[DFT (r2SCAN)] PtPdTi2Ge2 (space group P-4m2): highest zone-center phonon frequency of the computed cell = 287.3 cm^-1, enthalpy of mixing ΔH_mix from the F-43m end members TiPtGe and TiPdGe = 1.412 meV atom⁻¹
[hybrid DFT (HSE06)] CsKAgSb (space group Ama2): highest zone-center phonon frequency of the computed cell = 184.7 cm^-1
[MACE-MPA-0 (machine-learned potential)] Sc3SiO (space group Pm-3m): highest zone-center phonon frequency of the computed cell = 439.5 cm^-1
[r²SCAN+D3(BJ)] Pt3Se4S2 (space group C2/m): highest zone-center phonon frequency of the computed cell = 323.4 cm^-1
[SevenNet-0 (machine-learned potential)] VCr3 (space group Immm): highest zone-center phonon frequency of the computed cell = 233.2 cm^-1
[DFT (PBEsol)] CrRbTe2 (space group R3m): highest zone-center phonon frequency of the computed cell = 221.0 cm^-1, largest atomic spin magnetic moment = 3.145 μ_B
[PET-OMat-S (machine-learned potential)] GaAgZr4 (space group I422): highest zone-center phonon frequency of the computed cell = 232.1 cm^-1
[DFT (r2SCAN)] Al4GaN5 (space group I-4): highest zone-center phonon frequency of the computed cell = 736.2 cm^-1
[PET-OMat-S (machine-learned potential)] Ru2NiPt (space group P4/mmm): highest zone-center phonon frequency of the computed cell = 232.3 cm^-1
[MACE-MPA-0 (machine-learned potential)] RbNbO3 (space group P4mm): highest zone-center phonon frequency of the computed cell = 817.2 cm^-1
[DFT (PBEsol)] TaAlPb2O6 (space group Fm-3m): highest zone-center phonon frequency of the computed cell = 826.1 cm^-1, Poisson's ratio (Hill) = 0.279, isotropic aggregate VP = 5.665 km/s, transverse wave speed cT in a polycrystalline solid = 3.138 km/s, θD from the mean sound velocity = 454.5 K
[DFT (r2SCAN)] Ag2GaBSeS3 (space group P1): highest zone-center phonon frequency of the computed cell = 616.8 cm^-1, enthalpy of mixing ΔH_mix from the I-4 end members Ag2GaBS4 and Ag2GaBSe4 = 1.267 meV atom⁻¹
[DFT (PBEsol)] Si4Se5SO2 (space group C2): highest zone-center phonon frequency of the computed cell = 970.1 cm^-1, enthalpy of mixing ΔH_mix from the C2 end members Si2S3O and Si2Se3O = 2.039 meV atom⁻¹
[DFT (r2SCAN)] Rb4Fr2IBr5 (space group C2/m): highest zone-center phonon frequency of the computed cell = 104.5 cm^-1, enthalpy of mixing ΔH_mix from the P-3m1 end members FrRb2Br3 and FrRb2I3 = 3.422 meV atom⁻¹
[HISS] AgInSn (space group Ima2) (remark: doubtful: differences from other cells or methods may come from unequal k-meshes, smearings or other settings): highest zone-center phonon frequency of the computed cell = 164.9 cm^-1
[CAM-B3LYP] LuKS2 (space group P-3m1): highest zone-center phonon frequency of the computed cell = 288.3 cm^-1
[hybrid DFT (HSE06)] La3LuS4TeSe (space group P1): highest zone-center phonon frequency of the computed cell = 305.1 cm^-1, enthalpy of mixing ΔH_mix from the C2/m end members Lu4S4TeSe and La4S4TeSe = 19.90 meV atom⁻¹
[PET-MAD-S 1.6 (machine-learned potential)] LuLaSeS (space group Cm): highest zone-center phonon frequency of the computed cell = 267.0 cm^-1
[DFT (PBEsol)] GeSi3 (space group P2/m): highest zone-center phonon frequency of the computed cell = 494.5 cm^-1
[SevenNet-0 (machine-learned potential)] SnAu2Mn2Mg (space group Imm2) (remark: not the ground state): highest zone-center phonon frequency of the computed cell = 266.9 cm^-1
[r²SCAN+D3(BJ)] Ti2ZrSSe5 (space group Cm): highest zone-center phonon frequency of the computed cell = 322.8 cm^-1
[DFT (r2SCAN)] Cd3HgTe4 (space group Pmm2): highest zone-center phonon frequency of the computed cell = 150.6 cm^-1
[hybrid DFT (HSE06)] Au2Rb2Cs2HCl (space group P2/m): highest zone-center phonon frequency of the computed cell = 483.6 cm^-1, enthalpy of mixing ΔH_mix from the P2/m end members Cs4Au2HCl and Rb4Au2HCl = 3.468 meV atom⁻¹
[DFT (r2SCAN)] SnTl2ZnP4 (space group I-42m): highest zone-center phonon frequency of the computed cell = 330.3 cm^-1